1. a shorted capacitor of polar (Pca21) Hf0.5Zr0.5O2 (001) between Ti-ended TiN(111) electrodes, 8 cation planes thick, ordered alloy, rock-salt TiN strained to fit the film, abrupt single-domain model, polarization counted from cubic fluorite, with Zr in place of all the outermost cations at its top interface, polarized toward the top interface: PBEsol on r²SCAN+rVV10 geometries (remark: not checked against measurements; electrons in the film probably pin an interface's barrier; the reference film became distorted at an interface) change in electron barrier height at the top interface relative to the stoichiometric interface 0.01 eV